First-principles data

Compound	Case	Theory	Remark	Vibrational frequency in the harmonic approximation [cm-1]
amorphous SiO2 surface model (OH coverage = 4.1 nm⁻²)	band of the symmetric C-H stretch of CH2 bonded to C and N (the lower in wavenumber of 2 such; one mode per cell) at the reacting site before the step (O)2Hf(NEtMe)2* + H2O → (O)2Hf(NEtMe)(OH)* + HNEtMe (earlier: Hf(NEtMe)4 binds at O-H and loses NEtMe as HNEtMe, then the grafted group loses NEtMe as HNEtMe to another O-H), A_cell = 1.5 nm²	rev-vdW-DF2	such values missed their lab check in r2SCAN+rVV10; one small patch, and a learned potential made the glass	2843